We ran r²SCAN on monoclinic SrMg3Hf2Zr2Sb8 [No. 12] and found that its volume is 27.0 Å³/atom.